ordered Zr$_{0.25}$Ti$_{0.75}$Au (P4mm, No. 99), neutral Zr vacancy defect, 32-atom cell, from the pure elements
functional: hybrid DFT (HSE06)
remark: doubtful: it includes the strain energy of another functional's geometry
formation energy: 3.45 eV

ordered InP$_{0.5}$As$_{0.5}$ (P3m1, No. 156), neutral As vacancy defect (site 3 of 4), 48-atom cell, from the pure elements
functional: DFT (PBEsol)
remark: doubtful
formation energy: 2.34 eV

CaPbTi2O6 (P4mm), neutral Ca-on-Ti antisite (site 2 of 2), 40-atom cell, from the pure elements
functional: r2SCAN+rVV10
formation energy: 7.45 eV

MgHg$_2$Zn$_3$Te$_6$ (P3m1, No. 156), neutral Te vacancy defect (site 5 of 6), 48-atom cell, from the pure elements
functional: WC
remark: doubtful: it includes the strain energy of another functional's geometry
formation energy: 2.41 eV